Computed values

At the HSE06 on r2SCAN geometries level, an O atom (neighbours Ga at 1.97 Å (which has 4 O), Zn at 2.04 Å (4 O), Zn at 2.09 Å (4 O), In at 2.17 Å (4 O); 3.3 Å from the defect) at an O vacancy holding one H (charge 0; as H on metal; the missing O was bonded to 2 In, 1 Ga and 1 Zn; nearest metals Ga at 2.1 Å, In at 2.2 Å, Zn at 2.3 Å, In at 2.3 Å and Zn at 3.3 Å) in InGaZnO4 in the amorphous phase (remark: a learned potential made the glass; the structure isn't a minimum in HSE06; it may ionize in a larger cell; this form is never the stable one in HSE06) shows an integrated s spin density within the atom's PAW sphere of 0.006 electrons and a spin-up minus spin-down p occupancy of the atom's PAW sphere of 0.045 electrons. At the r²SCAN level, a Ga atom (neighbours O at 1.85, 1.90, 1.93, 1.96 and 2.13 Å; nearest metal Ga at 2.78 Å; 4.44 Å from the defect) at an O vacancy (charge +1; the missing O was bonded to 2 Ga; nearest metals Ga at 1.8 Å, Ga at 1.9 Å, Ga at 2.6 Å, Ga at 3.6 Å and Ga at 3.6 Å) in Ga2O3 in the amorphous phase (remark: a learned potential made the glass; the structure isn't a minimum in HSE06; this form is never the stable one in HSE06) shows an integrated s spin density within the atom's PAW sphere of 0.002 electrons, a spin-up minus spin-down p occupancy of the atom's PAW sphere of 0.001 electrons and an on-site d spin population (PAW sphere) of 0.001 electrons.